Simulation summary

At the PBEsol + defect scattering theory level, off-center F on Mo's site in Mo3Al in Pm-3n (remark: not checked against measurements) shows a residual resistivity in the dilute limit of 52.9 μΩ cm per at.%.
At the B2GP-PLYP-D3(BJ)//ωB97X-D3(BJ) level, the ionizing collision of an electron with a free SnH2(NH2) molecule producing SnH(NH2) + H⁺ + 2e (remark: not checked against measurements) shows a thermochemical threshold energy at 0 K of 14.94 eV.
According to HSE06 (relaxed in HSE06), the F_O defect in amorphous InGaZnO4 with a low mass density of 4.75 g cm⁻³ (threefold O site in the pristine host, with Ga at 1.82 Å and In at 2.07 and 2.17 Å) (remark: a learned potential made the glass; not checked against measurements; one site in one model) has a transition level below conduction band (+1/-1) of 0.12 eV.
At the RPBE ΔSCF on r2SCAN+rVV10 geometries level, a Cl atom (bonded to Si, and to Ru of the surface) of intact adsorbed SiH2Cl2 on Ru(0001) with a quarter monolayer of atomic oxygen adsorbed at hcp hollows in a (2×2) arrangement (coverage 0.99 × 10¹⁴ cm⁻²) (remark: its lab check passed, but had no case like this; at best metastable, as a reacted form is lower) shows a core-level Cl 2p3/2 binding energy (from the Fermi level, calibrated to one measured line) of 199.97 eV.
According to DFT-r2SCAN, a Ga atom (bonded to 4 O; 3.44 Å from the defect) at an O vacancy holding two H (charge +2; as one H on metal and a hydroxyl; the missing O was bonded to 2 In and 2 Ga; nearest metals Ga at 2.0 Å, In at 2.2 Å, Ga at 2.2 Å, In at 2.7 Å and Ga at 3.4 Å) in amorphous In-Ga oxide (In:Ga = 3:1) (remark: not checked against measurements; a learned potential made the glass; without the cell's charged background, about 0.2 eV higher per unit of positive charge; with the core hole its sign may differ) has an initial-state Ga 1s binding-energy shift (relative to its element's mean in the defect-free film) of 0.11 eV and an initial-state Ga 1s binding-energy shift (relative to the same atom without the defect) of 0.12 eV.
At the HISS level, an interstitial Li atom (Li_i) in alpha-quartz silicon(IV) oxide in P3221 (total magnetization (μB): 0 for q = +1, 1 for q = 0) (remark: one charge is never the lowest (negative U); from an extrapolated curve; such values missed their lab check) shows a relaxation energy (charge 0, from the geometry of charge +1) of 3.04 eV and a Huang Rhys factor (charge 0, from the geometry of charge +1) of 74.
At the r2SCAN molecular dynamics level, one impact of a neutral 5 eV H atom on bare (111) face of Cu (incidence: normal, impact parameters: 0.71 Å and 1.90 Å (two first-layer Cu atoms), slab temperature: 0 K, depth origin: topmost host atom, positive downward) (remark: the total energy wasn't well conserved; one trajectory, not a mean; leaves out the loss to the electrons, which may be larger) shows a gain in potential energy (at 9.8 fs) of -1.30 eV, a gain in potential energy (at 11.7 fs) of -0.92 eV, a gain in potential energy (at 13.5 fs) of -1.85 eV, a gain in potential energy (at 15.9 fs) of 1.10 eV, a gain in potential energy (at 17.9 fs) of -2.29 eV and a gain in potential energy (at 19.6 fs) of -1.51 eV.
At the DFT-PBEsol level, B3-type Al0.67Sc0.33N with Lu at 12.5% cation-site occupancy (relaxed lattice parameters and positions (zero stress), one Al26Sc16Lu6N48 SQS, no configurational averaging) (remark: not checked against measurements) shows a lattice constant a of 4.618 Å.
According to HISS, Nb on Hf's site next to a vacancy of O in monoclinic HfO2 in P21/c (on the O site with 4 Hf neighbours at a mean 2.20 Å, net spin 1 μB at charge -2 and 2 μB at charge -3, in a metastable form at charge -3) (remark: the host also self-traps holes; such values missed their lab check) has an emission width at 0 K (hole capture at charge -3) of 0.44 eV.
According to r2SCAN with HSE06 band edges, a substitutional Re impurity at the Si site (Re_Si) in zinc-blende carborundum has a lowest stable charge of 0.00 e.
According to ωB97X-D3(BJ), gaseous Ir(allyl)(CO)⁻ (doublet, anion of: (allyl)(carbonyl)iridium) has a shortest Ir-C distance (center to ligand) of 1.822 Å, a longest Ir-C distance (center to ligand) of 2.215 Å and a C-Ir-allyl angle of 139 degrees.
At the PBEsol on r2SCAN geometries level, Fe in an interstitial site at the intrinsic (111) stacking fault in Si (elemental silicon) in Fd-3m (in the q = 0 charge state) (remark: not checked against measurements) shows a segregation energy (on the lowest site in the fault, negative if bound) of -0.219 eV.
At the transition-state theory on r2SCAN+rVV10 level, SiH3Cl adsorbed on bare Si0.5Ge0.5(100), with buckled dimers (p(2×2)) (1.22 nm² cell, gas at 10 Pa) (remark: not checked against measurements; one random arrangement of the alloy) shows a log10 of the equilibrium fractional coverage by the intact molecule, ignoring reactions (250 °C) of -7.2.
At the r2SCAN+rVV10 level, the reaction MoCl5 → MoCl4* + Cl* at a full inhibitor layer of benzenethiol (bound by PhSH → C6H5* + S* + ½ H2; 2.0 per nm²), less one molecule per cell, on bare W(110) slab (1.48 nm² periodic slab model) (remark: not checked against measurements) shows a reaction energy (from the separated reactants to the adsorbed products) of -6.26 eV.
At the transition-state theory on HSE06-D3(BJ)//r2SCAN+rVV10 level, the reaction O-H* + MoO2Cl2 → O-MoO2Cl* + HCl at a full inhibitor layer of isopropanol (bound by iPrOH + OH* → C3H7O* + H2O; 3.6 per nm²) on a-Al2O3 (7.2 OH/nm²) (1.11 nm² supercell, gas pressure 10 Pa) (remark: not checked against measurements; one patch of a glass that a learned potential made; the slab has a lower form; with estimated vibrations) shows a log10 of the net rate per site in s⁻¹, ignoring competing reactions (250 °C) of -1.9, a log10 of the net rate per site in s⁻¹, ignoring competing reactions (400 °C) of -1.8 and a log10 of the net rate per site in s⁻¹, ignoring competing reactions (550 °C) of -1.7.
According to RPBE-D3//r2SCAN+rVV10, HfCl4 on clean NiO(100) (molecularly adsorbed at 0.73 per nm²) (remark: not checked against measurements; no Hubbard U) has an adsorption energy (negative if bound) of -2.30 eV.
At the ωB97M-V//r2SCAN+rVV10 level, the ligand transfer F* + BCl3 → Cl* + BFCl2, which hands Cl to a top In atom (originally bonded to 6 F; already with 1 Cl in place of as many F) on InF3(01-12) (in-plane supercell area: 1.17 nm2) (remark: not checked against measurements) shows an adsorption energy before reaction (negative if bound) of -1.28 eV, a reaction energy (from the separated reactants to the separated products) of -0.61 eV, a reaction energy (from the separated reactants to the adsorbed products, before desorption) of -2.06 eV and a desorption energy of the gaseous product of 1.45 eV.
At the ωB97X-D3(BJ) level, gaseous Mg(iPr-amd)⁻ (singlet, anion of: (N,N'-diisopropylacetamidinato)magnesium) shows a zero-point energy of 6.633 eV.
At the rev-vdW-DF2 level, O3(ads) → O2(ads) + O(ads) on Rh(111) at an O precoverage of 9.9 nm⁻² (periodic surface cell of 1.01 square nanometres) (remark: this method missed its lab check on clean surfaces' barriers; the layer rearranges into a higher form than its reference, and a lower one may exist; the saddle has no imaginary mode on a rigid slab; the search may have missed a lower arrangement of the layer) shows a reverse activation barrier from the separately adsorbed products of 1.53 eV.
According to transition-state theory on RPBE with r2SCAN+rVV10's prefactor, W/W(2 ML)/Mo(110) (single adatom, pseudomorphic film) (remark: not checked against measurements; the added element's arrangement is assumed) has a rate per path of hopping in the easiest direction (25 °C) of 0.00087 s⁻¹, a rate per path of hopping in the easiest direction (100 °C) of 1.0 s⁻¹, a rate per path of hopping in the easiest direction (250 °C) of 3200 s⁻¹ and a rate per path of hopping in the easiest direction (400 °C) of 280000 s⁻¹.
According to rev-vdW-DF2, Mo(NH)F3(ads) on β-Mo2N(001) (Mo/N-term.) has a shortest bond from adsorbate Mo to surface Mo of 2.77 Å, a shortest bond from adsorbate F to surface Mo of 2.11 Å, a shortest bond from adsorbate N to surface Mo of 2.04 Å, a longest Mo-F bond length within the adsorbate of 2.06 Å, a Mo-N bond length within the adsorbate of 1.86 Å and a N-H bond length within the adsorbate of 1.02 Å.
At the DFT-HSE06 level, a substitutional Te impurity at the O site (Te_O) in monoclinic zirconium(IV) oxide in P21/c (3-fold Zr-coordinated O site, mean distance 2.09 Å, total magnetic moment 0 μB for q = 0 and 1 μB for q = -1) (remark: from an extrapolated curve; such values missed their lab check) shows a relaxation energy (charge -1, from the geometry of charge 0) of 0.65 eV and a Huang Rhys factor (charge -1, from the geometry of charge 0) of 14.
According to HSE06 (partly with r2SCAN force constants) + T-matrix and Boltzmann transport, H at a substitutional site (H_C) in C (carbon) in Fd-3m (charge state +1, off-center H, free-carrier scattering neglected, defect concentration 1×10²⁰ cm⁻³) (remark: the same calculation in r2SCAN missed its lab check on dopants that give free carriers; from a small supercell, whose images affect the defect strongly) has a mean phonon-defect scattering rate (4 THz) of 0.58 ns⁻¹, a mean phonon-defect scattering rate (6 THz) of 3.3 ns⁻¹, a mean phonon-defect scattering rate (8 THz) of 12 ns⁻¹, a mean phonon-defect scattering rate (12 THz) of 120 ns⁻¹, a mean phonon-defect scattering rate (16 THz) of 190 ns⁻¹ and a mean phonon-defect scattering rate (24 THz) of 130 ns⁻¹.
According to RPBE//rev-vdW-DF2, layer of C adatoms on the (111) surface of Ir (periodic surface cell of 1.03 square nanometres) (remark: a forced packing, past saturation) has a mean formation energy per adsorbate (15.5 per nm², against CH4(g) and H2(g)) of 3.56 eV.
At the harmonic transition-state theory on rev-vdW-DF2 level, RhH(CO)2(a) → Rh(CO)2(a) + H(a) on RhAl(110)-Al/Rh (remark: this method missed its lab check on barriers) shows a log10 of the forward rate constant in s⁻¹ (200 °C) of 11.7, a log10 of the forward rate constant in s⁻¹ (300 °C) of 12.0, a log10 of the forward rate constant in s⁻¹ (400 °C) of 12.2 and a log10 of the backward rate constant in s⁻¹ (300 °C, per site at unit coverages) of 8.4.
At the r2SCAN+rVV10 level, HfF4 on θ-TaN(0001), clean Ta-terminated slab (molecularly adsorbed at 1.12 per nm²) (remark: the surface is metastable, as it has a lower form; at best metastable, as a reacted form is lower in r2SCAN+rVV10) shows a net Bader charge on the adsorbate of -0.87 e and a work function change on adsorption of -0.09 eV.
At the ωB97M-V/SMD//B3LYP-D4 level, aqueous Si-N scission with OH⁻ as the etching species (Si(CH3)3-NHSiH3 cluster for SiCN) (associative pathway, 3 additional explicit waters, etchant concentration 1 mol/L) (remark: this method missed its lab check) shows an electronic energy of the reactant complex relative to the separated reactants of -29.7 kJ/mol, an electronic energy of the first transition state relative to the separated reactants (Si-O forms) of 18.2 kJ/mol, an electronic energy of the intermediate relative to the separated reactants (adduct) of 12.7 kJ/mol, an electronic energy of the second transition state relative to the separated reactants (Si-N breaks and H transfer) of 24.5 kJ/mol and an electronic energy of the product complex relative to the separated reactants of -74.3 kJ/mol.
At the DFT (LDA) level, an uncharged 180° domain wall in a CuInP2S6-type monolayer of CuInP2Se6 (at +4% biaxial strain, started between two rows of mobile ions, two walls per 2 cells) (remark: not checked against measurements; the wall may be at a saddle, and functionals differ widely) shows a wall energy (negative if stripes are preferred) of -5.95 meV/Å and a peak polar displacement between the walls as a share of the uniform layer's of 1.03.
At the DFT (LDA) level, rutile TiO2 with 2 Al_Ti and 1 V_O per 8-f.u. cell (film orientation: (101), biaxial strain: +1%, space group: P1, configuration: lowest in energy found, axes: ideal rutile cell) (remark: the same calculation in PBEsol on the r2SCAN+rVV10 structure missed its lab check) shows an optical permittivity along a of 5.55, an optical permittivity along b of 5.58 and an optical permittivity along c of 6.53.
According to DFT-r2SCAN, Cl at the Mo(110)/β-Si3N4(0001) coincidence interface (1.05 nm² of interface per solute atom, surface cell ratio 15:2, relative rotation 19.5°, residual Si3N4 strain 3.6% / 1.5%) (remark: this method missed its lab check; an idealized interface, with no sites tried inside the Si3N4; the fracture surfaces are metastable) has a Rice-Wang change in the work of separation per solute atom (negative if embrittling) (solute on the Mo fracture surface) of -2.87 eV and a change in the work of separation per area (solute on the Mo fracture surface) of -0.44 J/m².
According to PBE0-D3(BJ)/SMD//B3LYP-D4, the aqueous cleavage of the Si-Ge bond of SiH(SiH3)2-GeH3 (a cluster model of SiGe) by HF (3 further explicit waters, etchant at 1 mol/L, associative path) (remark: this method missed its lab check; ωB97M-V's barriers for Ge and SiGe are far above those from measured etch rates) has a Gibbs energy barrier at 25 °C (largest rise from the reactants or any minimum reached first) of 112.5 kJ/mol and a log10 of the Eyring rate per bond in s⁻¹ (25 °C, 1 mol/L of etchant) of -6.9.
According to DFT-r2SCAN, hexagonal wurtzite Al0.75Sc0.25N with 8.33% anion-site As doping (stress-free, Al36Sc12N44As4 SQS supercell, one configuration, monodomain) (remark: not checked against measurements) has an elastic constant C11 of 305 GPa, an elastic constant C12 of 142 GPa, an elastic constant C13 of 107 GPa, an elastic constant C33 of 246 GPa and an elastic constant C44 of 95 GPa.